DFT results

At the PBEsol level, a (0001) slab of rhombohedral magnesium manganese fluoride (MgMn2F6) (R-3, No. 148) (film 15.2 angstroms in thickness) (remark: doubtful: the cell's symmetry or starting geometry may have kept it from a lower structure) shows a surface formation energy of 0.42 J/m2.
According to HSE06, the (010) surface of Pd3CuGa2 (Ibam) (19.7 Å film) (remark: doubtful: it includes the strain energy of another functional's geometry) has a surface formation energy of 1.12 J/m2.
At the PBEsol level, a (110) slab of tetragonal strontium lead selenide (SrPbSe2) (P4/mmm, No. 123) (film 15.4 angstroms in thickness) (remark: doubtful) shows a surface formation energy of 0.22 J/m2.
According to r2SCAN+SOC, the (11-20) surface of Sc2Ir3Zn (P-3m1) (13.3 Å film) has a surface formation energy of 2.07 J/m2.
According to r2SCAN, a (10-10) slab of rhombohedral BaIrRh2In4 intermetallic (R-3m, No. 166) (film 5.2 angstroms in thickness) has a surface formation energy of 1.00 J/m2.
At the PET-MAD-S 1.6 (machine-learned potential) level, a (10-10) slab of hexagonal hafnium rhodium germanide (HfRh3Ge2) (P63/mmc, No. 194) (film 3.7 angstroms in thickness) shows a surface formation energy of 1.85 J/m2.
At the HSE06 level, the (110) surface of TaMo2 (P4/mmm) (4.5 Å film) (remark: doubtful: it includes the strain energy of another functional's geometry) shows a surface formation energy of 3.15 J/m2.
At the PBEsol level, a (101) slab of tetragonal Fe2AgAl3 intermetallic (P4/mmm, No. 123) (film 10.9 angstroms in thickness) shows a surface formation energy of 1.97 J/m2.
At the HSE06 level, a (100) slab of orthorhombic ScZr2Fe intermetallic (Pnma, No. 62) (film 9.4 angstroms in thickness) (remark: doubtful: it includes the strain energy of another functional's geometry) shows a surface formation energy of 1.66 J/m2.
According to mBEEF, the (11-20) surface of KRhSe2 (R3m) (9.6 Å film) (remark: doubtful: it includes the strain energy of another functional's geometry) has a surface formation energy of 0.59 J/m2.
According to r2SCAN, the (010) surface of Pt2AuZn6 (C2/m) (7.6 Å film) has a surface formation energy of 1.34 J/m2.
According to PET-OMAD-S (machine-learned potential), the (11-20) surface of TiHf2NbC4 (R3m) (6.4 Å film) has a surface formation energy of 3.56 J/m2.
According to PBEsol, an orthorhombic BaAsF(001) slab (Cmcm, No. 63) (film 10.7 angstroms in thickness) has a surface formation energy of 0.46 J/m2.
According to PBEsol, a (010) slab of monoclinic scandium zirconium nitride (Sc5ZrN6) (C2/m, No. 12) (film 14.3 angstroms in thickness) has a surface formation energy of 2.86 J/m2.
According to HSE06, the (110) surface of rock-salt GaTe (Fm-3m) (4.1 Å film) (remark: doubtful: it includes the strain energy of another functional's geometry) has a surface formation energy of 0.20 J/m2.
According to HSE06, a (010) slab of orthorhombic PdZn5 intermetallic (Amm2, No. 38) (film 8.4 angstroms in thickness) (remark: doubtful: it includes the strain energy of another functional's geometry) has a surface formation energy of 0.91 J/m2.